formula; symmetry; case; measured; theory; remark; result
Cu2PdTe6; P-31m, #162; neutral tellurium vacancy defect; -; r2SCAN+rVV10; -; change in net magnetic moment per vacancy 0.00 μ_B
HfVGe; I4/mmm, #139; (110) slab; -; PBEsol; -; surface energy γ 2.24 J m-2
L-LiTa3O8; -; -; -; G₀W₀@r2SCAN; -; bandgap calculated with G0W0 5.64 eV
Na2CuTaSe4; P-42m, #111; (110) slab; -; r2SCAN; may be polar; surface energy γ 0.50 J m-2
Cu6ZnAl3; P21/m; -; -; r2SCAN; -; "shear modulus μ 60 GPa; modulus of elasticity 157 GPa"
CsPbIBr2; P4/mbm; -; -; r2SCAN; -; "volumetric mass density 4.85 g cm⁻³; ΔE vs. competing phases 11 meV/atom; cohesive energy 2.88 eV per atom"
Pb3Fe2Te2O12; Cc, #9; -; -; HSE06; -; E_form -1.26 eV per atom
cadmium thiogermanate; Cc, #9; -; band gap 2.49 eV (single crystal, direct, photocurrent quantum yield spectra); HSE06; -; calculated minimum direct band gap 2.45 eV
NaGe2N3; Cmc2_1, #36; -; -; HSE06+D3; -; "calculated minimum direct band gap 4.38 eV; calculated band-gap energy (incl. SOC) 4.28 eV; volumetric mass density 4.91 g cm⁻³"
thenardite-type cadmium orthosilicate; -; -; -; G₀W₀@r2SCAN, before the exciton; -; calculated G0W0 band gap without excitonic effects 3.80 eV
ordered Ba0.5Sr0.5O; P4/mmm, #123; -; -; HSE06; -; calculated minimum direct band gap 3.61 eV
In8SnSi7O28; Cm, #8; -; -; r2SCANh; -; "calculated band-gap energy (incl. SOC) 4.22 eV; volumetric mass density 5.19 g cm⁻³; ΔE vs. competing phases 36 meV/atom"